First-principles data

Crystal	Case	Theory	Remark	IR band intensity per simulation cell (electric field along the surface normal) [km/mol]
Q³ α-cristobalite SiO2(101) surface (4.9 SiOH nm⁻²)	band of the Si-O stretch of OH bonded to Hf and Si (mixed with the torsion of OH bonded to Si; 2 modes per cell) at the reacting site before the step Hf-O-H* + SiCl4 → Hf-O-SiCl3* + HCl (earlier: HfCl4 binds at O-H and loses Cl as HCl, then H2O replaces the grafted group's Cl with OH, releasing HCl (three times)), simulation cell of 1.6 nm²	r2SCAN+rVV10	not checked against measurements	35